Task: estimate the r²SCAN+rVV10 result for SiHCl₃/Rh(111), clean surface (intact molecule, surface coverage 1.01 nm^-2) (remark: at best metastable, as a reacted form is lower in r2SCAN+rVV10).
Answer: net Bader charge of the adsorbate 0.02 e and Δφ upon adsorption -1.10 eV

Q: What does r²SCAN+rVV10 give for SiCl₄ adsorbed on an amorphous SiO₂ surface with 2.1 –OTMS and 2.1 OH per nm² (intact molecule, surface coverage 0.69 nm^-2) (remark: one small patch, and a learned potential made the glass)?
A: The net Bader charge of the adsorbate is 0.01 e and the vacuum level shift upon adsorption is 0.09 eV.

Q: What does rev-vdW-DF2 give for MoCl_ads on molybdenum (111)?
A: The net Bader charge of the adsorbate is -0.46 e, the ΔΦ upon adsorption (1 adsorbate per 1.2 nm²) is 0.22 eV and the highest harmonic wavenumber of the adsorbate is 291 cm^-1.

Task: estimate the r²SCAN+rVV10 result for TiF₄/Ru(0001), clean surface (intact molecule, surface coverage 0.99 nm^-2).
Answer: net Bader charge of the adsorbate -0.62 e and Δφ upon adsorption 0.46 eV

Task: estimate the r²SCAN+rVV10 result for TaF5 adsorbed on bare Co(0001) (coverage 1.19 per nm², intact).
Answer: net Bader charge of the adsorbate -0.48 e, Δφ upon adsorption 0.76 eV and adsorbate spin magnetic moment from Hirshfeld partitioning (absolute value) 0.22 μB

Task: estimate the r²SCAN+rVV10 result for AlMe2(OiPr) adsorbed on Si(111), with one H on each top Si atom (coverage 0.87 per nm², intact).
Answer: net Bader charge of the adsorbate 0.00 e and vacuum level shift upon adsorption 0.12 eV

Q: What does r²SCAN+rVV10 give for TiCl₄/Ir(111), clean surface (intact molecule, surface coverage 0.98 nm^-2)?
A: The net Bader charge of the adsorbate is -0.19 e and the Δφ upon adsorption is 0.06 eV.

Task: estimate the r²SCAN+rVV10 result for Si2Cl6 adsorbed on TiN(111), with a full layer of O in the places of the next N (coverage 1.08 per nm², intact) (remark: an idealized termination).
Answer: net Bader charge of the adsorbate 0.02 e and Δφ upon adsorption -0.04 eV

Q: What does r²SCAN+rVV10 give for NF₃ bound to hydroxylated monoclinic HfO₂(1̄11), areal OH densities: terminal 2.3/nm², bridging 2.3/nm² (intact molecule, surface coverage 0.76 nm^-2) (remark: at best metastable, as a reacted form is lower in r2SCAN+rVV10)?
A: The net Bader charge of the adsorbate is -0.01 e and the vacuum level shift upon adsorption is -0.10 eV.